Calculations on YAu/aluminum antimonide (110) with r2SCAN with HSE06 band edges (remark: this method failed its lab check) yield an electron barrier of 0.62 eV and a hole barrier of 0.95 eV.
With r2SCAN+rVV10, we obtain for FeAl₆(100)/LaNi₂(110) a work of separation of 3.18 J/m², a shortest distance across of 2.28 Å and a contact potential of 1.21 eV.
With r2SCAN+rVV10 with HSE06 band edges, we obtain for the thallium(III) fluoride (101)/strontium oxide (100) heterointerface a valence offset (film less substrate) of -3.36 eV and a conduction offset (film less substrate) of -4.89 eV.
Calculations on Pt₅Se₄(001)/platinum diselenide (0001) with r2SCAN+rVV10 yield a work of separation of 0.63 J/m², a shortest distance across of 2.51 Å and a contact potential of 0.37 eV.
Calculations on MgY/zinc oxide (10-10) with r²SCAN yield an interface energy of -4.22 J/m².
Calculations on the interface of Zn₀.₇₅Cd₀.₂₅S₀.₇₅Te₀.₂₅ with Zn₀.₅₆₂₅Mg₀.₄₃₇₅S₀.₂₅Se₀.₇₅, (001) orientation, at the in-plane lattice constant of GaAs with HSE06 + spin-orbit coupling yield an electron barrier from the first layer into the second of 0.336 eV, a hole barrier from the first layer into the second of 0.635 eV, a computed first layer's gap of 1.965 eV and a computed second layer's gap of 2.936 eV.
With r2SCAN+rVV10 with HSE06 band edges, we obtain for the lead(111)–baddeleyite-type hafnium oxide (111) interface an electron barrier of 1.44 eV.
With r2SCAN+rVV10 with HSE06 band edges, we obtain for a CuAu₃(100)/lanthanum yttrium oxide (100) stack (remark: this method failed a lab check: a barrier's change between two metals on one substrate) an electron barrier of 3.03 eV and a hole barrier of 3.33 eV.
Calculations on Gd₅Si₃/gallium nitride (0001) with r²SCAN yield an interface energy of 0.17 J/m².
With r2SCAN+rVV10, we obtain for the chromium(110)–lanthanum phosphate (001) interface (remark: this method failed a lab check: a work of adhesion's change between two substrates) a work of separation of 1.25 J/m², a work of adhesion (at most twice the metal's surface energy) of 1.25 J/m² and a contact angle of 127 degrees.
With r²SCAN, we obtain for VPd₂/6H-SiC(000-1) an interface energy of 1.17 J/m².
With r2SCAN+rVV10 with HSE06 band edges, we obtain for Bi(0001) on B2O3(01−11) (trigonal boria structure) an electron barrier of 2.75 eV.
With r²SCAN, we obtain for crystalline W3VC4 on amorphous Al2O3 (remark: a learned potential made the glass) a work function of the parted electrode of 4.180 eV and a unrelaxed work of separation of 0.970 J/m².
With r²SCAN, we obtain for a crystalline Hf₃TiC₄ electrode on a-ZrO₂, interfacial oxygen 4.5 nm⁻² (remark: a learned potential made the glass) a work function of the parted electrode of 5.001 eV.
Calculations on the tin monoxide (001)/Sb₂AsS₂(20-1) heterointerface with r2SCAN+rVV10 with HSE06 band edges yield a valence offset (film less substrate) of -0.04 eV and a conduction offset (film less substrate) of -0.41 eV.
With r²SCAN, we obtain for TiNi₂Ga/silicon(110) an interface energy of 0.38 J/m².